Simulation summary

MoFeMg2O6 (P1)
functional: r2SCAN+U
elastic constant (C45): -6.7 GPa
elastic constant (C46): -8.8 GPa
elastic constant (C56): 14.3 GPa

V3S2 (I4/mmm)
functional: r2SCAN+rVV10
interband ε2 (3 eV): 13
interband ε2 (5 eV): 8.7

Ca8RhBi2 (C2/m)
functional: r2SCAN meta-GGA
mean Bader basin volume (Ca): 20.2 Å³
mean Bader basin volume (Rh): 70.7 Å³
mean Bader basin volume (Bi): 61.4 Å³

BaPtAuZn2 (I4mm)
functional: r2SCAN meta-GGA
quadrupole coupling size (Zn): 12.5 MHz
highest NQR line (Zn): 3.75 MHz

SnCdRbCs (P2_1/m)
functional: r2SCAN meta-GGA
electron effective mass: 0.62 electron masses

RuCuO3 (Im-3)
functional: r2SCAN+U
colour CIELAB (L*): 60
colour CIELAB (a*): 0.00
colour CIELAB (b*): -4
colour CIELAB (C*): 4

Sn (elemental tin) (Fm-3m)
functional: r2SCAN meta-GGA
states at the Fermi level: 0.51 per eV per atom

RhAsTe (P2_13)
functional: r2SCAN meta-GGA
distance to the next valence band: 0.32 eV

CoNi3Se8 (C2/m)
functional: r2SCAN+rVV10
absorption of a small sphere in water (400 to 700 nm): 17 μm²/μm³
absorption of a small sphere in water (700 to 1350 nm): 4.5 μm²/μm³

IrTiCaO6 (P-31c)
functional: r2SCAN meta-GGA
Curie Weiss temperature: -218 K

C7H6N4Zn (C2/c)
functional: r2SCAN+rVV10
electron mass within layers: 2.7 m_e
electron density of states mass: 2.4 m_e
effective density of conduction states at 300 K: 9.1e+19 per cm³
distance to the next conduction band: 0.13 eV
hole mass: 6.2 m_e
hole mass within layers: 4.6 m_e

TiMn7Ca7SrO22 (Cm)
functional: r2SCAN+U
states at the Fermi level: 0.055 per eV per atom

Zn3MgLa2Ge4 (P-4m2)
functional: r2SCAN meta-GGA
absorption of a small sphere in water (400 to 700 nm): 11 μm²/μm³
absorption of a small sphere in water (700 to 1350 nm): 5.2 μm²/μm³

Ca8Pt2Zn (Cm)
functional: r2SCAN meta-GGA
states at Fermi level with spin-orbit coupling: 0.71 per eV per atom
cohesive energy with spin-orbit coupling: 3.02 eV/atom

Al8Cu4Zr (I4/mmm)
functional: r2SCAN meta-GGA
field gradient Vzz (Zr): -1.09 ×10²¹ V/m²
field gradient's asymmetry (Zr): 0.00
quadrupole coupling size (Zr): 4.64 MHz
highest NQR line (Zr): 1.39 MHz
field gradient Vzz (Cu): -1.96 ×10²¹ V/m²
field gradient's asymmetry (Cu): 0.40

AuSnTe3 (P-1)
functional: r2SCAN+rVV10
interband ε2 (3 eV): 16
interband ε2 (5 eV): 6.3